First-principles data

We ran AM05 on titanium in Fm-3m and found that its bulk modulus B0 is 113 GPa. Measurements on Ti (hcp, P63/mmc) find a bulk modulus of 108 GPa.